- monoclinic BaSrBi<sub>2</sub>S<sub>5</sub> (Cm, No. 8): r2SCAN+D3(BJ)-ATM (remark: doubtful: it includes the strain energy of another functional's geometry) Ba<sub>2</sub>Bi<sub>2</sub>S<sub>5</sub>–Sr<sub>2</sub>Bi<sub>2</sub>S<sub>5</sub> mixing energy (C2/m endmembers as reference) 3.524 meV atom⁻¹